Simulation summary

ordered Hf0.8Ti0.2N (I4/mmm, No. 139), neutral O in an interstitial position (O_i), 50-atom cell
functional: DFT (r2SCAN)
near-Fermi-level density of states (DOS, window half-width ≈ 0.4 eV): 0.291 states/eV per atom

Hf2TiC3 (P-3m1, No. 164), neutral Ti vacancy (V_Ti), 24-atom cell
functional: DFT (PBE)
near-Fermi-level density of states (DOS, window half-width ≈ 0.4 eV): 0.291 states/eV per atom

HfTeHF (Pmmm, No. 47)
functional: DFT (PBE)
near-Fermi-level density of states (DOS, window half-width ≈ 0.4 eV): 0.194 states/eV per atom
E_mix (ref. HfTeF2 and HfTeH2, both P4/mmm): -11.11 meV per atom

NbMoSSe3 (P3m1, No. 156), neutral S vacancy (V_S), 24-atom cell
functional: rev-vdW-DF2
remark: doubtful
near-Fermi-level density of states (DOS, window half-width ≈ 0.4 eV): 0.296 states/eV per atom

CuBiOTe (P4/nmm, No. 129)
functional: DFT (r2SCAN)
near-Fermi-level density of states (DOS, window half-width ≈ 0.4 eV): 0.094 states/eV per atom

Hf2Pd (I4/mmm, No. 139), substitutional Zr impurity at the Hf site (Zr_Hf), 25% Zr
functional: DFT (r2SCAN)
remark: doubtful
near-Fermi-level density of states (DOS, window half-width ≈ 0.4 eV): 0.635 states/eV per atom

anti-CdI2-type Ag2O
functional: DFT (r2SCAN)
near-Fermi-level density of states (DOS, window half-width ≈ 0.4 eV): 0.482 states/eV per atom

Ta3Nb3C2N4 (Cm, No. 8), neutral Ta vacancy (V_Ta) (next to 1 C and 5 N), 36-atom cell
functional: r2SCAN+SOC
near-Fermi-level density of states (DOS, window half-width ≈ 0.4 eV): 0.311 states/eV per atom

W2As3 (C2/m, No. 12)
functional: WC
near-Fermi-level density of states (DOS, window half-width ≈ 0.4 eV): 0.408 states/eV per atom

W3Mo2Si10 (C2/m)
functional: SCAN
near-Fermi-level density of states (DOS, window half-width ≈ 0.4 eV): 0.092 states/eV per atom

Ti7C2N5 (C2/m)
functional: DFT (PBE)
near-Fermi-level density of states (DOS, window half-width ≈ 0.4 eV): 0.347 states/eV per atom

rock-salt TiN (Fm-3m), neutral N interstitial, 32-atom cell
functional: DFT (PBEsol)
near-Fermi-level density of states (DOS, window half-width ≈ 0.4 eV): 0.381 states/eV per atom

HfSnS2Te2 (P3m1, No. 156), under -0.5% of biaxial strain in the (0001) plane
functional: PBE+D3(BJ)
near-Fermi-level density of states (DOS, window half-width ≈ 0.4 eV): 0.307 states/eV per atom

Hf2TiN3 (Immm)
functional: LAK
near-Fermi-level density of states (DOS, window half-width ≈ 0.4 eV): 0.374 states/eV per atom

WMoSi4 (Imma)
functional: DFT (PBEsol)
near-Fermi-level density of states (DOS, window half-width ≈ 0.4 eV): 0.120 states/eV per atom
G_H: 196.3 GPa
polycrystalline Young's modulus (Hill): 456.8 GPa

ordered Mg5Al0.5In1.5 (Cm, No. 8)
functional: DFT (LDA)
near-Fermi-level density of states (DOS, window half-width ≈ 0.4 eV): 0.350 states/eV per atom

NbMoAl10 (R-3, No. 148), neutral antisite Mo on the Nb sublattice (Mo_Nb), 48-atom cell
functional: DFT (r2SCAN)
near-Fermi-level density of states (DOS, window half-width ≈ 0.4 eV): 0.202 states/eV per atom

Ni3PtGe2Si2 (Pm, No. 6)
functional: optB88-vdW
near-Fermi-level density of states (DOS, window half-width ≈ 0.4 eV): 0.327 states/eV per atom
E_mix (ref. Ni2GeSi and Pt2GeSi, both P21/m): 2.004 meV per atom

Fe3CoNi8 (Pmmm, No. 47), substitutional Al impurity at the Ni site (Al_Ni) (site 2 of 5), 12.5% Al
functional: LAK
near-Fermi-level density of states (DOS, window half-width ≈ 0.4 eV): 0.523 states/eV per atom
spin polarization ratio near the Fermi energy: -52.32 %
max. atomic spin moment m_s: 3.192 Bohr magnetons

monoclinic Nb6C5
functional: DFT (PBE)
near-Fermi-level density of states (DOS, window half-width ≈ 0.4 eV): 0.353 states/eV per atom

Hf2Mo2CN (Cmmm, No. 65)
functional: DFT (PBEsol)
near-Fermi-level density of states (DOS, window half-width ≈ 0.4 eV): 0.599 states/eV per atom

ordered ZrS1.5Te0.5 (P3m1, No. 156), under +3% of biaxial strain in the (0001) plane (on the ordered crystal's own axes)
functional: DFT (r2SCAN)
remark: doubtful: the average over energy may be far from the value at the Fermi level itself, and can even change the other way
near-Fermi-level density of states (DOS, window half-width ≈ 0.4 eV): 0.390 states/eV per atom

Zr5Al2C3 (C2/m), Ti substituting for Zr (site 3 of 3), 1 in 15
functional: DFT (PBE)
near-Fermi-level density of states (DOS, window half-width ≈ 0.4 eV): 0.345 states/eV per atom

Tc (Fm-3m)
functional: DFT (PBEsol)
near-Fermi-level density of states (DOS, window half-width ≈ 0.4 eV): 1.076 states/eV per atom
directionally averaged bare plasma frequency: 10.65 eV
direction-averaged resistivity scaling figure of merit (ρ_0λ): 3.429 10⁻¹⁶ Ω m²

InBAl2Sb4 (Pmm2, No. 25)
functional: revPBE+D3(BJ)
near-Fermi-level density of states (DOS, window half-width ≈ 0.4 eV): 0.048 states/eV per atom

HfTaC2 (P4/mmm, No. 123)
functional: BLYP
near-Fermi-level density of states (DOS, window half-width ≈ 0.4 eV): 0.279 states/eV per atom

ZrTi2N3 (I4/mmm), Mo substituting for Ti, 1 in 10
functional: DFT (LDA)
near-Fermi-level density of states (DOS, window half-width ≈ 0.4 eV): 0.400 states/eV per atom

CaCuO2 (P4/mmm)
functional: vdW-DF2
near-Fermi-level density of states (DOS, window half-width ≈ 0.4 eV): 0.171 states/eV per atom

GdFe3 (R-3m, No. 166)
functional: PBEsol+U
near-Fermi-level density of states (DOS, window half-width ≈ 0.4 eV): 1.185 states/eV per atom
spin polarization ratio near the Fermi energy: -18.10 %
max. atomic spin moment m_s: 6.801 Bohr magnetons

Ga3PAsSb (P3m1, No. 156), substitutional Zn impurity at the Ga site (Zn_Ga) (next to 1 As and 3 Sb), 1 in 12
functional: DFT (PBE)
near-Fermi-level density of states (DOS, window half-width ≈ 0.4 eV): 0.086 states/eV per atom

Si2CGe (P-4m2, No. 115)
functional: GFN1-xTB (tight binding)
near-Fermi-level density of states (DOS, window half-width ≈ 0.4 eV): 0.109 states/eV per atom

PtSeTe (P3m1, No. 156), neutral Se vacancy (V_Se), 27-atom cell
functional: DFT (PBE)
remark: doubtful
near-Fermi-level density of states (DOS, window half-width ≈ 0.4 eV): 0.359 states/eV per atom